Formula; Symmetry; System; Theory; Remark; Result
BaP2HfO6; R-3m, #166; on the lattice of BaB2HfO6; hybrid DFT (HSE06); doubtful: a control may not isolate what it is meant to, or may not be quite as described; calculated smallest direct gap 4.671 eV
Sc3GaO; Pm-3m, #221; -; HISS; -; volume 16.2 Å³/atom
PbGeBr4; P2/m, #10; -; rVV10; -; formation energy -1.02 eV/atom
UGeO4; I41/amd, #141; -; DFT (PBEsol); doubtful; "density of states within about 0.4 eV of the Fermi level 0.932 states/eV per atom; spin polarisation near the Fermi level 97.45 %; largest spin moment on one atom 1.624 μB"
Li4Sc2Al2Se3S5; P1; -; PET-MAD-S 1.6+D3(BJ) (machine-learned potential); -; "shear modulus (Hill average) 15.08 GPa; Young's modulus (Hill average) 40.28 GPa; Poisson's ratio (Hill average) 0.336; longitudinal speed of sound in a polycrystal 4.789 km/s; transverse speed of sound in a polycrystal 2.380 km/s; elastic Debye temperature 283.0 K"
MnAl6Ga2; P-62m, #189; -; DFT (LDA); -; bulk modulus 95 GPa
In3GeBi; P21/m, #11; -; DFT (r2SCAN); doubtful; density of states within about 0.2 eV of the Fermi level 0.444 states/eV per atom
Zr2Ni12Si7; P-3, #147; -; AM05; -; density of states within about 0.4 eV of the Fermi level 0.536 states/eV per atom
Ir2Bi5O12; C2/m, #12; -; DFT (LDA); -; density of states within about 0.4 eV of the Fermi level 0.324 states/eV per atom
Mg2RuCu; P4/mmm, #123; +3% biaxial strain in the (110) plane, other dimensions held; SCAN; -; calculated band gap 0.00 eV
TiNi6Bi; P4/mmm; -; MACE-MPA-0 (machine-learned potential); -; "elastic constant C44 72.18 GPa; Poisson's ratio (Hill average) 0.296; longitudinal speed of sound in a polycrystal 5.131 km/s; transverse speed of sound in a polycrystal 2.761 km/s; elastic Debye temperature 391.8 K"
Cs4Li3AgTi2Te8; C2, #5; +1% biaxial strain in the (001) plane; hybrid DFT (HSE06); -; calculated band gap 2.10 eV
Ta3W13; Amm2; -; EAM (force field); -; bulk modulus 286 GPa
WCo5; Amm2, #38; -; DFT (r2SCAN); -; "density 11.47 g/cm³; mean distance to the nearest neighbour 2.445 Å; lattice constant a 4.108 Å; lattice constant b 2.571 Å; lattice constant c 13.12 Å; mean distance from the Co site to its 12 nearest neighbours 2.531 Å"
CaBeSbH; P3m1, #156; -; hybrid DFT (HSE06); -; calculated band gap 1.88 eV
C8H10N14O4; P-1, #2; -; HSE06+D3; -; "lattice constant a 5.376 Å; lattice constant b 6.866 Å; lattice constant c 10.48 Å; density 1.696 g/cm³; mean distance to the nearest neighbour 1.176 Å; shortest distance from H to its first shell of neighbours 1.016 Å"